DFT results

Q: What does rev-vdW-DF2 give for the forward step Co(CH₃NC(CH₃)NCH₂)* → Co* + CH₃NC(CH₃)NCH₂* on the mixed Co/Si-terminated CoSi(100) surface?
A: The Co-N distance in the transition state (breaking bond) is 2.08 Å, the magnitude of the transition state's imaginary frequency (rigid slab) is 52 cm-1, the net Bader charge on the adsorbate in the transition state is -1.02 e and the zero-point correction to the forward barrier is -0.02 eV.